Computed values

1. MnNiAl2 in P4/mmm, (110) surface, 4.0 Å film: DFT-r2SCAN density of states within about 0.2 eV of the Fermi level 0.528 states/eV per atom, spin polarisation near the Fermi level -5.07 %, largest spin moment on one atom 3.950 μB
2. alpha-Ge: BLYP (remark: doubtful) density of states within about 0.2 eV of the Fermi level 0.015 states/eV per atom
3. Mn2VSbTe5 in No. 156: DFT (LDA) density of states within about 0.2 eV of the Fermi level 0.608 states/eV per atom, spin polarisation near the Fermi level 63.27 %, largest spin moment on one atom 4.529 μB
4. ordered Ta0.5Nb0.5N in No. 187: DFT (LDA) density of states within about 0.2 eV of the Fermi level 0.193 states/eV per atom, mean Fermi velocity 4.625 10⁵ m/s